Simulation summary

AgRuF6 (R-3)
functional: r²SCAN
modulus of elasticity in shear: 7.3 GPa
Young's modulus of elasticity: 19.0 GPa
transverse contraction ratio: 0.31
volumetric mass density: 4.57 g cm⁻³
bulk modulus B: 16.3 GPa
universal elastic anisotropy (A_U): 7.4